formula, space group, theory, superconducting temperature by isotropic Eliashberg theory [K], experiment
Sc2ReOs3, P63/mmc, isotropic Eliashberg theory in PBEsol, 11.4, -
FeB-type YNi, Pnma, isotropic Eliashberg theory in PBEsol, 0.4, -
RhThH₆, "F4̄3m, no. 216", isotropic Eliashberg theory in PBEsol, 0.0, -
palladium hydride (PdH), "F4̄3m, no. 216", isotropic Eliashberg theory in PBEsol, 0.0, "PdH (NaCl type, Fm-3m): superconducting temperature = 9 K (approximate value)"